DFT results

MgV₂O₂F₈ [C2/m, monoclinic] by r2SCAN+rVV10 => gap slope with pressure -31.3 meV/GPa, theoretical gap slope with log volume 0.69 eV, theoretical least direct gap slope with log volume 0.73 eV, hydrostatic bulk modulus 22.0 GPa
BaTl₃ [Cmcm, orthorhombic] by r2SCAN meta-GGA => interband ε2 (0.5 eV) 48, interband ε2 (0.75 eV) 40, interband ε2 (1 eV) 42, interband ε2 (1.25 eV) 34, interband ε2 (1.5 eV) 27, interband ε2 (2 eV) 17
Ba₃LaAu₂Ga₆ [P6/mmm, hexagonal] by r2SCAN meta-GGA => mean Bader charge (Ba) 1.28 e, mean Bader charge (La) 1.47 e, mean Bader charge (Au) -1.07 e, mean Bader charge (Ga) -0.53 e
Ag₂GeTe₄ [I4̄2m, tetragonal] by r2SCAN+rVV10 => states at the Fermi level per eV per atom of its element (Ag 4d) 0.28, states at the Fermi level per eV per atom of its element (Ge 4s) 0.021, states at the Fermi level per eV per atom of its element (Ge 4p) 0.060, states at the Fermi level per eV per atom of its element (Te 5s) 0.007, states at the Fermi level per eV per atom of its element (Te 5p) 1.14
Fe₆RhIr [P4/mmm, tetragonal] by r2SCAN meta-GGA => site moments (Rh) 1.04 μB, site moments (Ir) 0.86 μB
C₈H₈Cl₂N₄Zn [Ccce, orthorhombic] by r2SCAN+rVV10 => hole mass (along a) 3.6 m_e, hole mass (along c) 4.2 m_e, hole mass (along b) 4.2 m_e
Pd₂GeO₆ [C2/m, monoclinic] by HSE06 hybrid DFT => theoretical band gap 2.84 eV
Fe₃O₂F₄ [C2/m, monoclinic] by r2SCAN+U => electrons per atom (filled shells, Fe 3d) 5.8, band centre from the valence band top (filled shells, Fe 3d) -5.85 eV, electrons per atom (filled shells, O 2p) 5.2, band centre from the valence band top (filled shells, O 2p) -3.62 eV, electrons per atom (filled shells, F 2p) 5.7, band centre from the valence band top (filled shells, F 2p) -5.81 eV
BaCeCl₆ [C2/m, monoclinic] by r2SCAN+rVV10 => band centre from the valence band top (filled shells, Cl 3p) -1.27 eV
LaGdTl₆ [P4/mmm, tetragonal], 155Gd Mössbauer parameters by r2SCAN meta-GGA => isomer shift against a source in SmPd3 (Gd) 0.61 mm/s, quadrupole coupling (Gd) -0.77 mm/s, field gradient Vzz (Gd) -1.74 ×10²¹ V/m², field gradient's asymmetry (Gd) 0.00
HfRuPtGa [I4̄m2, tetragonal] by r2SCAN meta-GGA => reflectance (450 nm) 48 %, reflectance (550 nm) 47 %, reflectance (633 nm) 50 %, reflectance (650 nm) 51 %
V₃CrC [C2/m, monoclinic] by r2SCAN meta-GGA => mean Bader charge (V) 0.82 e, mean Bader charge (Cr) -0.57 e, mean Bader charge (C) -1.88 e
Sr₃Zn₇Al₂ [R3̄m, rhombohedral] by r2SCAN meta-GGA => resistivity times mean free path along worst axis 18.5 ×10⁻¹⁶ Ω m²
Nb₂F₁₃ [P1̄, triclinic] by r2SCAN+rVV10 => bulk modulus 13 GPa
Ba2SrAlO [P4/mmm] by r2SCAN+rVV10 => interband ε2 (3 eV) 5.5, interband ε2 (5 eV) 3.3
ZrTaIr₂ [Amm2, orthorhombic] by r2SCAN meta-GGA => formation energy -0.79 eV per atom
ScPdGe [Pnma] by r2SCAN meta-GGA => permittivity at 633 nm (ε1) 2.9, permittivity at 633 nm (ε2) 17
Ni4Rh4Zn [I4/mmm] by r2SCAN meta-GGA => mean Bader charge (Ni) 0.12 e, mean Bader charge (Rh) -0.22 e, mean Bader charge (Zn) 0.43 e
TlScF₄ [C2/c, monoclinic] by HSE06 hybrid DFT => theoretical least direct gap 5.64 eV, theoretical band gap with spin-orbit coupling 5.28 eV, theoretical least direct gap with spin-orbit coupling 5.48 eV
KNa₂SbCl₆ [R3, rhombohedral] by r2SCAN+rVV10 => electron density of states mass 1.8 m_e, effective density of conduction states at 300 K 6e+19 per cm³, distance to the next conduction band 0.23 eV, hole mass 23 m_e, hole density of states mass 25 m_e, effective density of valence states at 300 K 3.2e+21 per cm³
CaAg₂Ga₃ [C2/m, monoclinic] by r2SCAN meta-GGA => absorption of a small sphere in water (400 to 700 nm) 13 μm²/μm³, absorption of a small sphere in water (700 to 1350 nm) 3.6 μm²/μm³
Zr₆NbIr₅ [Cmmm, orthorhombic] by r2SCAN meta-GGA => mean Bader basin volume (Zr) 13.1 Å³, mean Bader basin volume (Nb) 19.0 Å³, mean Bader basin volume (Ir) 23.7 Å³
La2Co3CuAs4 [P-4m2] by r2SCAN meta-GGA => theoretical band gap 0.00 eV
TiW2Cr [F-43m] by r2SCAN meta-GGA => absorption of a small sphere in water (400 to 700 nm) 11 μm²/μm³, absorption of a small sphere in water (700 to 1350 nm) 4.5 μm²/μm³